Simulation summary

Within rev-vdW-DF2, ordered Sn0.25Ge0.75Se (Pm) is found to have a hole mass (harmonic mean over directions) of 0.360 m_e.

ZrTaTi2Si4 (Pmmm) was studied in r2SCAN, where its density equals 6.356 g/cm³, its mean distance to the nearest neighbour equals 2.621 Å, its lattice constant a equals 3.673 Å, its lattice constant b equals 4.508 Å, its lattice constant c equals 7.577 Å and its mean distance from the Ta site to its 12 nearest neighbours equals 2.808 Å.

ordered Sc0.875Ga0.125N (Cmmm) was studied in LDA, where its formation energy equals -2.05 eV/atom.

NbVO4 (Cmmm) was studied in HSE06, where its magnetic moment equals 0.33 μB/atom.

rutile-type SiO2 (+0.75% [110]/[001] shear strain) was studied in PBEsol, where its energy relative to the unstrained cell equals 0.329 meV/atom and its shear stress equals 1.811 GPa.

cubic SrZrO3 (Pm-3m) was studied in PBE, where its theoretical smallest direct gap equals 3.641 eV.

Within PBE, PbSc2HfO6 (P4/mmm) is found to have a theoretical smallest direct gap of 1.020 eV.

TlCl (Cmcm) was studied in HSE06@PBE, where its theoretical smallest direct gap equals 2.903 eV. In the lab, TlCl (CsCl structure, Pm-3m) shows a smallest direct gap of 3.41 eV (4.2 K, X6+ to X6-).

Within PBEsol, Ti3SiO8 (Cmmm) (+3.6% [010]/[100] shear strain) is found to have a hole mass (harmonic mean over directions) of 2.686 m_e, an energy relative to the unstrained cell of 2.151 meV/atom and a shear stress of 2.009 GPa.

Within PBEsol, HgInGaTe4 (Ama2) is found to have an energy relative to the I-4 order of 31.53 meV/atom.

ordered W0.5Mo0.5Te2 (Pmmn) was studied in rVV10 (remark: doubtful: the k-points may have missed a band edge, or a crossing of bands), where its electron effective mass equals 0.53 m_e.

Within PBE, L12 Fe3Ni (Pm-3m) is found to have a density of states within about 0.2 eV of the Fermi level of 1.213 states/eV per atom, a spin polarisation near the Fermi level of -59.42 % and a largest spin moment on one atom of 2.553 μB.